With PET-OMat-S (machine-learned potential), we obtain for the (101) YB$_2$C$_2$ surface in No. 127 (7.3 Å film) a γ$_{surf}$ of 1.83 J/m². Calculations on the (001) Nb$_2$VSi$_6$ surface in No. 21 (13.0 Å film) with PET-OMat-S (machine-learned potential) yield a γ$_{surf}$ of 1.86 J/m². With GGA-PBE, we obtain for the (100) surface of NbGa3 in I4/mmm (9.4 Å film) (remark: doubtful: it includes the strain energy of another functional's geometry) a γ$_{surf}$ of 1.46 J/m². With GGA-PBE, we obtain for the (001) InAlO$_3$ surface in No. 12 (17.6 Å film) a γ$_{surf}$ of 1.38 J/m². With AM05, we obtain for the (010) VMoH surface in No. 8 (6.3 Å film) a γ$_{surf}$ of 3.06 J/m². Calculations on the (100) Mn$_2$Sb surface in No. 129 (3.9 Å film) with RPBE (remark: not the ground state; doubtful: it includes the strain energy of another functional's geometry) yield a γ$_{surf}$ of 0.76 J/m². Calculations on the (010) Ge$_2$N$_2$O surface in No. 36 (8.7 Å film) with PBE+D3 (remark: doubtful: it includes the strain energy of another functional's geometry) yield a γ$_{surf}$ of 1.59 J/m². With revPBE, we obtain for the (110) surface of RhPt in P4/mmm (7.7 Å film) (remark: doubtful: it includes the strain energy of another functional's geometry) a γ$_{surf}$ of 1.83 J/m². With rigid-ion Morse (force field), we obtain for the (010) surface of SnGeO4 in Cmmm (13.3 Å film) a γ$_{surf}$ of 1.89 J/m². With GGA-PBEsol, we obtain for the (010) surface of VCr3B3C in Amm2 (7.3 Å film) (remark: doubtful) a γ$_{surf}$ of 4.05 J/m². With GGA-PBEsol, we obtain for the (010) ordered Ga$_{0.5}$Al$_{1.5}$S$_3$ surface in No. 8 (3.6 Å film) a γ$_{surf}$ of 0.48 J/m². With LDA (VWN), we obtain for the (010) TiSi surface in No. 65 (10.3 Å film) (remark: doubtful: it includes the strain energy of another functional's geometry) a γ$_{surf}$ of 1.55 J/m². With GGA-PBE, we obtain for the (110) chalcopyrite MgSiN$_2$ surface in No. 122 (14.7 Å film) (remark: doubtful: it includes the strain energy of another functional's geometry) a γ$_{surf}$ of 2.04 J/m². With r²SCAN, we obtain for the (101) surface of ZnGa2S4 in I-42m (4.7 Å film) a γ$_{surf}$ of 0.62 J/m². Calculations on the (110) antifluorite Na$_2$Se surface (19.4 Å film) with PET-OMat-S (machine-learned potential) yield a γ$_{surf}$ of 0.32 J/m². Calculations on the (100) O'3-NaNiO$_2$ surface (7.5 Å film) with vdW-DF-cx (remark: doubtful: it includes the strain energy of another functional's geometry) yield a γ$_{surf}$ of 1.31 J/m². With GGA-PBEsol, we obtain for the (110) Hf$_2$ReZn surface in No. 225 (4.6 Å film) a γ$_{surf}$ of 2.06 J/m². Calculations on the (100) ordered Mg$_{0.8}$Zn$_{0.2}$O surface in No. 12 (17.2 Å film) with WC (remark: doubtful: it includes the strain energy of another functional's geometry) yield a γ$_{surf}$ of 3.44 J/m². Calculations on the (001) Mg$_2$LaNi surface in No. 63 (4.1 Å film) with LDA (remark: doubtful: it includes the strain energy of another functional's geometry) yield a γ$_{surf}$ of 1.10 J/m². Calculations on the (001) InBi surface in No. 129 (4.9 Å film) with revPBE (remark: doubtful: it includes the strain energy of another functional's geometry) yield a γ$_{surf}$ of 0.06 J/m². Calculations on the (001) surface of bcc Fe in Im-3m (18.4 Å film) with MACE-MPA-0 (machine-learned potential) yield a γ$_{surf}$ of 2.50 J/m². Measurements on Fe (δ, Im-3m) find a mean surface energy of 2.08 J/m² (polycrystal). Calculations on the (11-20) CdHgSeTe surface in No. 160 (8.9 Å film) with AM05 yield a γ$_{surf}$ of 0.21 J/m². Calculations on the (110) surface of TaNbW3 in I4mm (6.8 Å film) with GGA-PBEsol (remark: doubtful: it includes the strain energy of another functional's geometry) yield a γ$_{surf}$ of 3.34 J/m². Calculations on the (001) monoclinic GaAlO$_3$ surface (5.6 Å film) with PBE+D4 (remark: doubtful: it includes the strain energy of another functional's geometry) yield a γ$_{surf}$ of 2.20 J/m². With PBE+D3, we obtain for the (10-10) surface of hcp Cd in P63/mmc (12.7 Å film) (remark: doubtful) a γ$_{surf}$ of 0.61 J/m². In experiments on Cd (phase not stated), the mean surface energy is 0.67 J/m² (573 K). Calculations on the (001) Al$_4$SiO$_8$ surface in No. 12 (14.8 Å film) with GGA-PBE yield a γ$_{surf}$ of 1.65 J/m². With r²SCAN, we obtain for the (010) surface of PdSe2 in Pa-3 (6.4 Å film) a γ$_{surf}$ of 0.23 J/m². Calculations on the (110) B2 RbI surface (9.2 Å film) with PBE+D4 (remark: doubtful: it includes the strain energy of another functional's geometry) yield a γ$_{surf}$ of 0.18 J/m². With LDA, we obtain for the (11-20) CdHgBeTe$_3$ surface in No. 156 (8.9 Å film) (remark: doubtful: it includes the strain energy of another functional's geometry) a γ$_{surf}$ of 0.27 J/m². Calculations on the (11-20) Ru$_4$Co$_3$ surface in No. 166 (5.2 Å film) with GGA-PBEsol yield a γ$_{surf}$ of 3.00 J/m². Calculations on the (001) ordered Ge$_{0.5}$Si$_{0.5}$O$_2$ surface in No. 4 (21.1 Å film) with GGA-PBEsol yield a γ$_{surf}$ of 1.58 J/m². Calculations on the (010) GeSe$_2$ surface in No. 43 (21.3 Å film) with LDA yield a γ$_{surf}$ of 0.36 J/m².